When VS2 (#119) is calculated with HSE06, the theoretical E_g is 0.2 eV.

When La2SbTe (#166) is calculated with PBEsol, harmonic, the softest optical mode frequency at q = 0 in GGA-PBEsol (negative if unstable) is 99 cm⁻¹, the GGA-PBEsol frequency of the top Gamma-point phonon excluding the LO shift is 152 cm⁻¹, the PBEsol frequency of the softest cell-doubling mode (negative values denote imaginary modes) is 55 cm⁻¹, the GGA-PBEsol frequency of the leading phonon instability (negative, 0 if absent) is 0 cm⁻¹, the ω_max (PBEsol phonons) is 152 cm⁻¹ and the ⟨ω_ph⟩ from PBEsol is 105 cm⁻¹.